Computed values

Crystal, Space group, System, Method, Remark, Result
hydrogenated amorphous silicon carbide (SiC:H) with 42% H (modelled as Si40C44H60), -, "reaction Si-CH3 + HF → Si-F + CH4 of one molecule with one Si-CH3 bond, at one 1.86 Å bond picked as typical, with the attacked Si bonded to 4 C, and the leaving C to 3 H and 1 Si at angles of 107°, 113° and 114° to the bond", r²SCAN+rVV10, the glass is a bond-switching model, "ZPVE contribution to the reactant-complex energy (w.r.t. the infinitely separated molecule and glass) 0.07 eV; ΔE_ZPE for the reaction of the free gas with the empty glass, with the by-product removed to the gas phase 0.04 eV"
SiH₃OCH₃ surface species on a TaSi₂(101̄2) slab with silicon termination, -, -, optB88-vdW//rev-vdW-DF2, the same calculation in rev-vdW-DF2 missed its lab check, "Ead (negative = bound) -1.10 eV; E_form using CH₄, H₂O, SiH₄ and H₂ gases as references -0.69 eV"
gas-phase dissociative ionization e⁻ + SeCl(NEtMe) → SeCl⁺ + NEtMe + 2 e⁻, -, -, r²SCAN-D4//ωB97X-D3(BJ), not checked against measurements, "Eth (thermochemical, 0 K) 11.41 eV"
"F-Si(100) surface (2×1, 1 F on each dimer atom)", -, "etch step (*Si)2(*SiF)SiF + MeOH(g) → (*Si)2(*SiF)Si(OCH3) + HF(g) (MeOH replacing F), simulation cell of 1.18 nm²", HSE06-D3(BJ)//r²SCAN+rVV10 with a ωB97M-V cluster correction, r2SCAN+rVV10 missed its lab check on barriers, "activation energy from the adsorbed state 0.87 eV; ETS (relative to separated reactants) 0.35 eV; transition-state energy relative to the adsorbed products 0.73 eV; effective barrier (largest energy rise from an earlier to a later state along the pathway, including desorption) 0.87 eV"
bare Ag(111), -, "ordered monolayer of the phosphonic acid C10H6F17O3P (R-PO(OH)2 → RPO3H* + ½ H2, R = 1H,1H,2H,2H-perfluorodecyl)", optB88-vdW on rev-vdW-DF2 geometries, "not checked against measurements; a small difference, which magnifies errors", grafting energy per additional molecule between grafting densities of 2.32 and 2.78 nm⁻² (negative = favourable) -2.8 eV; grafting energy per additional molecule between grafting densities of 2.78 and 3.47 nm⁻² (negative = favourable) -2.5 eV
wurtzite ZnO, P63mc, "N on O's site next to interstitial H, charge +1, spin 1/2, about Cs symmetry, nucleus: H with 1 N at 1.03 Å, part of the defect, 1.03 Å from the atom with the most spin", HSE06, -, ¹H isotropic hyperfine coupling constant -47.1 MHz; ¹H dipolar hyperfine coupling T (A∥ = a_iso + 2T) 24.6 MHz; local spin population from Voronoi analysis 0.051 electrons; s-orbital spin population in the atom's PAW sphere -0.011 electrons; p-projected spin magnetization within the atom's PAW sphere 0.008 electrons
gas-phase reaction Ru(CH2CHCH2)2(cod) → RuH(CH2CHCH2)(cod) + CH2CCH2, -, "cod: 1,5-cyclooctadiene", ωB97M-V//PBE0-D3(BJ), not checked against measurements, ΔHr(T = 298 K) 226.5 kJ/mol
pristine Mo(110), -, "MoOCl4 adsorbed on a full inhibitor layer of butylphosphonic acid (bound by BuPO3H2 → PC4H10O3* + ½ H2; 5.9 per nm²), A = 1.54 nm² per cell", rev-vdW-DF2//r²SCAN+rVV10, "not checked against measurements; the adsorbed precursor is ionized, so this holds only at about one per cell", "energy of molecular adsorption, with negative values meaning bound -1.63 eV"
gaseous AlH(tBu), -, name: (tert-butyl)hydridoaluminium, ωB97X-D3(BJ), -, distance between the central Al atom and a coordinating H atom 1.616 angstrom; distance between the central Al atom and a coordinating C atom 1.995 angstrom; C–Al–H interatomic angle 115 degrees
titanium(III) nitride (TiN), Fm3̄m, "free-standing [100] NW (diameter 0.96 nm), wire stoichiometry Ti₁₆N₁₆, 32 atoms in the 1D unit cell", PBEsol on rescaled r²SCAN geometries, "its moments gain little, and may vanish with more k-points", "largest atomic moment, m_max 0.10 μ_B; lowest signed atom-resolved magnetic moment (positive along the largest moment) 0.00 μ_B; summed site magnetic moments Σm_i per 32-atom cell 0.54 μ_B"
monoclinic gallium sesquioxide, -, "As_Ga, charge +2, on the Ga site with 4 O at 1.84 to 1.87 Å, atom: O with 1 As at 1.71 Å and 1 Ga at 2.12 Å, 1.7 Å from the defect", r²SCAN, -, ground-state partial charge on oxygen from Bader analysis -1.22 e; Δq_Bader(O) relative to the pristine bulk 0.09 e
Al(CH₃)₃F* dissociation into Al(CH₃)₂F* and CH₃* on the Al/Ir-terminated IrAl(110) surface, -, -, r²SCAN+rVV10//rev-vdW-DF2, this method puts whole depositions too far uphill, ΔEr (each adsorbed species calculated separately) -0.45 eV
"amorphous multicomponent oxide with In, Ga and Zn cations in a mole ratio of 2:1:2", -, "In atom (bonded to 6 O; 3.34 Å from the defect) at an O vacancy holding one H (charge -1; as H on metal; the missing O was bonded to 3 In and 1 Ga; nearest metals Ga at 1.6 Å, In at 2.2 Å, In at 2.4 Å, In at 2.5 Å and Ga at 3.4 Å)", r²SCAN, "such values missed their lab check, which had only other elements; a learned potential made the glass; the structure isn't a minimum in HSE06; it may ionize in a larger cell; metals trap two of the electrons, and in HSE06 such forms are almost never as stable as charge +1", ¹¹⁵In quadrupolar coupling constant C_Q -65 MHz; EFG asymmetry parameter η 0.85
the (013) twin boundary in MnP-type NiSi, -, -, LAK + Landauer transport, the same calculation in r2SCAN missed its lab check on pure metals' clean boundaries, area-specific resistance 1.27 fΩ m²; mean reflection coefficient for electrons 40.0 %; conductance per area from the Landauer formula 0.3148 ×10¹⁵ S/m²
argon–krypton neutral-atom pair in isolation, -, "lowest state identified, atoms colliding head-on, vs. initial relative kinetic energy", scalar-relativistic CCSD(T), the same calculation in r2SCAN missed its lab check on noble gases' repulsion below 80 eV, closest-approach distance at 1 eV 2.552 angstrom; closest-approach distance at 3 eV 2.233 angstrom; closest-approach distance at 10 eV 1.853 angstrom; closest-approach distance at 30 eV 1.472 angstrom; closest-approach distance at 100 eV 1.085 angstrom; closest-approach distance at 300 eV 0.797 angstrom
nickel disilicide (NiSi₂), Fm3̄m, Ptᵢ, LAK + defect scattering theory, not checked against measurements; the real crystal may never be dilute in its defects, specific residual resistivity (dilute limit) 25.3 μΩ cm per at.%
the gas-phase ion-pair formation e⁻ + SnH3(NHMe) → SnH2(NHMe)⁺ + H⁻ + e⁻, -, -, r²SCAN-D4//ωB97X-D3(BJ), not checked against measurements, "Eth (thermochemical, 0 K) 9.03 eV"
bare Ru(0001), -, "bis(cyclopentadienyl)ruthenium adsorbed on a full inhibitor layer of acetic acid (bound by AcOH → C2H3O2* + ½ H2; 7.6 per nm²), 1.57 nm² cell, gas at 10 Pa", transition-state theory on r²SCAN+rVV10, not checked against measurements; with estimated vibrations, "log10 of the equilibrium site occupancy (fraction of sites) by the intact molecule at 250 °C, neglecting reactions -9.5"
ordered Hf₀.₅Zr₀.₅O₂, Pc, "V_Hf–V_O complex, polar orthorhombic phase, Hf and Zr in alternate (001) planes, charge -1, spin 1/2, on the O site with 2 Hf and 1 Zr at a mean 2.11 Å, about C1 symmetry, nucleus: Hf with 7 O at 2.06 to 2.25 Å, 3.82 Å from the atom with the most spin", HSE06, this charge is never the stable one; the isotropic part lacks core polarization, ¹⁷⁷Hf A-tensor eigenvalue of smallest magnitude -2.91 MHz; hafnium-177 hyperfine interaction tensor eigenvalue with the middle absolute value -6.55 MHz; ¹⁷⁷Hf A-tensor eigenvalue of largest magnitude -6.77 MHz
the gas-phase reaction SiH3OC(CF3)(CHC(CF3)(O)) → SiHOC(CF3)(CHC(CF3)(O)) + H2, -, -, CCSD(T)//PBE0-D3(BJ), not checked against measurements; a ground state's spin is unsure, ΔHr(T = 298 K) 116.4 kJ/mol
"W-doped SnO₂ (P42/mnm, 3.12% of Sn sites substituted, 8.6×10²⁰ cm⁻³)", -, "neutral dopants arranged periodically, fixed undoped r2SCAN cell, without spin-orbit interaction", r²SCAN, not checked against measurements; the Fermi level is uncertain, Fermi level relative to the conduction band minimum 1.059 eV
SiO₂/GaN system (polar GaN orientations), -, O atom (bonded to 1 H at 0.97 Å and 2 Si at 1.78 Å; 1.9 Å from the defect's centre; 2.8 Å into the amorphous SiO2 from the interface at the Ga face (0001) of GaN) at a Ga dangling bond (backed by three N) with added H (charge +2; 1.1 Å into the amorphous SiO2 from the interface at the Ga face (0001) of GaN) in a stack, PBEsol ΔSCF on HSE06 geometries, atoms' shifts narrowly missed their lab check; one small model of the interface; the passivant doesn't stay bonded at the defect; a bond of the stack has broken; the defect has rebonded away from its first site, defect-induced shift in the O 1s binding energy of the same atom 4.23 eV; initial-state O 1s binding energy shift relative to the same atom in the defect-free structure 3.90 eV; final-state contribution to the O 1s core-level shift relative to the same atom without the defect 0.33 eV
gaseous MoI3, -, name: molybdenum triiodide, CCSD(T)//ωB97X-D3(BJ), not checked against measurements, VIE 8.09 eV; IE_ad 8.15 eV; adiabatic EA 2.97 eV
gas-phase EI fragmentation pathway WCl₃Br₂ + e⁻ → WCl₂Br₂ + Cl⁺ + 2e⁻, -, -, PBE0-D3(BJ)//ωB97X-D3(BJ), not checked against measurements, "Eth (thermochemical, 0 K) 15.71 eV"
InGaZnO₄ in a low-density amorphous state at 5.53 g/cm³, -, "O atom (bonded to 2 In and 1 Zn; 2.98 Å from the defect) at interstitial H (charge -1; as H on metal; nearest metals In at 1.9 Å, In at 2.3 Å, Ga at 3.2 Å, In at 3.2 Å and In at 3.3 Å)", HSE06 on r²SCAN geometries, such values missed their lab check; a learned potential made the glass; usually not the lowest form at this charge, ¹⁷O quadrupolar coupling constant C_Q -3.01 MHz
gaseous InMe2(dmae), -, name: (2-dimethylaminoethoxo)dimethylindium, ωB97M-V without VV10//ωB97X-D3(BJ), not checked against measurements, "α_iso (static, electronic) 18.2 Å3"
unsupported 6-cation-layer HfO₂ (100) slab cleaved from the antipolar Pbca phase, -, "Miller indices referred to a 10.0 × 5.2 × 5.0 Å cell, 2 HF adsorbed per 26 Å² surface cell on each side", one-shot HSE06 on r²SCAN+rVV10 orbitals and geometries, this method missed its lab check; sensitive to the arrangement of H; the k-mesh can miss a band edge, "IP (bulk VBM, average of both sides) 8.87 eV"
dissociation of MoF₆* into MoF₅* and F* on the Si-terminated (112) surface of tetragonal MoSi₂ precovered with 16.9 Si/nm², -, in-plane cell area 1.24 nm², optB88-vdW//rev-vdW-DF2, this method puts whole depositions too far uphill; the layer rearranges into a lower form than its reference; the surface itself rearranges; an adsorbed state may be short-lived; a ligand has nearly left the adsorbed molecule; the layer has a lower arrangement that the search missed, ΔEr (each adsorbed species calculated separately) -0.59 eV
"Ce-substituted Pbca Hf₀.₅Zr₀.₅O₂ (antipolar orthorhombic), Ce/(all cations) = 18.8%", -, "unstressed, disorder represented by a single Hf₁₃Zr₁₃Ce₆O₆₄ quasirandom cell", r²SCAN, not checked against measurements, energy relative to the polar orthorhombic Pca2_1 phase -0.7 meV per formula unit
wurtzite gallium mononitride, -, "Na_Ga, defect charge 0, total spin 1, approximate point group Cs", HSE06, -, total spin population on the Ga atoms -0.04 electrons; total spin population on the N atoms 1.99 electrons; total spin population on the Na atoms 0.05 electrons
bulk crystalline MgF₂, P42/mnm, etch reaction MgF2(s) + 2 HBr(g) → MgBr2(g) + 2 HF(g), RPBE//r²SCAN+rVV10, only r2SCAN+rVV10 has a lab check's verdict, overall energy of reaction per atom etched 2.52 eV
Cu_1 on clean RuAl(110), -, adsorbed without reacting with the surface, r²SCAN+rVV10, this method missed its lab check; the program warned about an electronic state; the slab's magnetism may be an artefact, adsorption energy relative to the isolated gas-phase atom (positive = exothermic) 3.47 eV